## AuCuInGaTe3Se (space group P1)
DFT-HSE06 results
heat of formation: -0.40 eV atom⁻¹

## γ-magnesium orthogermanate, +1.5% strain applied along the [001] axis
DFT-HSE06 results
lowest zone-center optical phonon frequency (negative if imaginary): 204.8 cm-1

## AsF4 (space group P1), under 3 GPa pressure
rVV10 results
V/N: 12.4 Å³/atom

## ZnAsS3 (space group C2/m), +1.5% biaxial (001) strain at constant perpendicular cell length
HSE06+D3 results
mean nearest-neighbour (NN) spacing: 2.242 Å
min. Zn–1NN distance: 2.581 Å
first-shell Zn bond distance (max.): 2.604 Å